Computed values

Within r2SCAN+rVV10, a surface Ti atom (bonded to 5 N, and to S of the adsorbate; 0.1 Å below the adsorbate-free surface's top heavy atom) beside intact adsorbed SO2 on pristine TiN(100) (coverage 0.86 × 10¹⁴ cm⁻²) is found to have a shortest Ti-N bond distance of 2.07 Å, a d_max(Ti–N) of 2.17 Å and a Ti(surface)-S(adsorbate) bond distance of 2.59 Å.